[DFT-r2SCAN] Li2AgAsO4 in I-42m: splitting of the top two valence bands = 0.81 eV
[DFT-r2SCAN] Ge1 O1 Se2 Sr1 in P2_12_12_1, #19: splitting of the top two valence bands = 0.00 eV
[DFT-r2SCAN] cubic perovskite LiBaF3: splitting of the top two valence bands = 0.00 eV
[DFT-r2SCAN] BaZnAlF7 in P21/c: splitting of the top two valence bands = 0.00 eV
[DFT-r2SCAN] Cu1 Lu1 O1 S1 in P4/nmm, #129: splitting of the top two valence bands = 0.00 eV
[r²SCAN+rVV10] Tl3Ca2TaS6 in C2/m: splitting of the top two valence bands = 1.12 eV
[DFT-r2SCAN] cubic ye'elimite (Ca4Al6O12(SO4)) in I-43m, #217: splitting of the top two valence bands = 0.17 eV
[DFT-r2SCAN] cesium actinium molybdenum oxide (CsAcMo2O8) in P-3m1, #164: splitting of the top two valence bands = 0.00 eV
[DFT-r2SCAN] SrCu2Se2 in Pnma: splitting of the top two valence bands = 0.10 eV
[r²SCAN+rVV10] C13H11AgClN3 in P-1, #2: splitting of the top two valence bands = 0.14 eV
[r²SCAN+rVV10] C38H8F20Mo2N2O8 in P-1: splitting of the top two valence bands = 0.22 eV
[DFT-r2SCAN] cubic pyrochlore Cd2Nb2O7: splitting of the top two valence bands = 0.00 eV
[DFT-r2SCAN] H1 K1 S1 in P2_1/m, #11: splitting of the top two valence bands = 0.00 eV
[r²SCAN+rVV10] C6H4O4N2·2H2O in P-1, #2: splitting of the top two valence bands = 0.52 eV
[r²SCAN+rVV10] Rb3Na2TlBi2 in P3m1: splitting of the top two valence bands = 0.61 eV
[r²SCAN+rVV10] ordered KI0.2Br0.8 in I4/mmm, #139: splitting of the top two valence bands = 0.00 eV
[DFT-r2SCAN] barium tin fluoride (BaSnF4) in R-3m, #166: splitting of the top two valence bands = 2.46 eV
[r²SCAN+rVV10] LiAlPo2 in I-42d: splitting of the top two valence bands = 0.13 eV
[DFT-r2SCAN] spinel Tm2CdS4: splitting of the top two valence bands = 0.00 eV
[r²SCAN+rVV10] lanthanum zinc indium telluride (LaZnInTe3) in Cmcm, #63: splitting of the top two valence bands = 0.45 eV
[r²SCAN+rVV10] H3 Na1 S1 Se1 in C2/m, #12: splitting of the top two valence bands = 0.02 eV
[r²SCAN+rVV10] BaSn3S4 in Cmcm: splitting of the top two valence bands = 0.41 eV
[DFT-r2SCAN] O7 Pa2 Po1 in R-3m, #166: splitting of the top two valence bands = 0.32 eV
[DFT-r2SCAN] Sr2CuTaO6 in C2/m: splitting of the top two valence bands = 0.08 eV